Calculated properties

| Crystal | Symmetry | Case | Method | Remark | Result |
|---|---|---|---|---|---|
| MnFe2CoNi6 | P2_1/m, #11 | - | MEAM (force field) | - | volume 11 Å³ per atom |
| Ti2GaC MAX phase | P6_3/mmc, #194 | substitutional hafnium impurity at the titanium site (HfTi), sublattice concentration 1/16 | r²SCAN-L | - | density of states within about 0.4 eV of the Fermi level 0.383 states/eV per atom |
| Ti2Cr2C3N | R-3m | (11-20) surface, 7.3 Å film | DFT-HSE06 | - | work function 4.3 eV |
| SrCaIr4In4 | Cmmm, #65 | - | DFT-PBEsol | - | mean distance from Ca to its 16 nearest neighbours 3.442 Å |
| HfZn3Al2Ga | C2/m | - | SevenNet-0 (machine-learned potential) | - | bulk modulus 78 GPa |
| RhNi3Pt | Cm, #8 | - | MACE-MPA-0 (machine-learned potential) | - | volume 13 Å³ per atom |
| YHBr2 | R3m, #160 | neutral vacancy on the hydrogen sublattice (VH), 28-atom host supercell | PBE0 | - | calculated widest gap near the Fermi level 2.605 eV; calculated gap between filled and empty levels 2.153 eV; net spin moment of the cell 1 μB; largest spin moment on one atom 0.174 μB |
| Sc4BiSe3 | Pmmm, #47 | neutral selenium self-interstitial (Se_i), 32-atom host supercell | DFT (LDA) | - | density of states within about 0.4 eV of the Fermi level 0.539 states/eV per atom |
| Sr2CuO2Cl | R-3m, #166 | substitutional fluorine impurity at the oxygen site (FO), sublattice concentration 1/8 | N12 | - | net spin moment of the cell 0.983 μB; largest spin moment on one atom 0.257 μB |
| (110) CoNi2B surface | Cmcm, #63 | film 5.2 angstroms in thickness | DFT-PBEsol | - | density of states within about 0.2 eV of the Fermi level 1.014 states/eV per atom; spin polarisation near the Fermi level -45.25 %; largest spin moment on one atom 1.554 μB |
| KRbCo4Se4 | Cmmm, #65 | - | HSE12s | doubtful | volume 23 Å³ per atom |
| ZrSSe | Pmn21 | sheet, 1 layer | r²SCAN+D3(BJ) | - | electron affinity 5.2 eV |
| MgIn2Se4 | P-42m, #111 | neutral vacancy on the magnesium sublattice (VMg), 28-atom host supercell | M05 | - | calculated widest gap near the Fermi level 2.680 eV; calculated gap between filled and empty levels 2.680 eV; net spin moment of the cell 2 μB; largest spin moment on one atom 0.330 μB |
| Rb3KNa2Bi2 | P3m1 | neutral Li interstitial, 32-atom cell, from the pure elements | r²SCAN+SOC | doubtful: it includes the strain energy of another functional's geometry | formation energy 1.0 eV |
| BaCaCuO3 | C2/m | - | SevenNet-l3i5 (machine-learned potential) | - | shear modulus (Hill average) 45.23 GPa; Young's modulus (Hill average) 116.3 GPa; Poisson's ratio (Hill average) 0.285; longitudinal speed of sound in a polycrystal 5.334 km/s; transverse speed of sound in a polycrystal 2.923 km/s; elastic Debye temperature 392.5 K |
| Fe7Co5Pd2 | P4/mmm | - | DFT (LDA) | - | density of states within about 0.4 eV of the Fermi level 1.006 states/eV per atom; spin polarisation near the Fermi level -56.32 %; largest spin moment on one atom 2.709 μB |